Computed values

Crystal & Symmetry & System & Theory & Atomic volume [A^3/atom] \\
\hline
Hf2Zr2Se7Te & Cm, monoclinic & at a pressure of 6 GPa & r2SCAN+D3(BJ) & 23.0 \\
Hf4O4TeS3 & I4mm, tetragonal & 43% unlike-species pairs, I4mm ordering & r2SCAN+D3(BJ) & 16.5 \\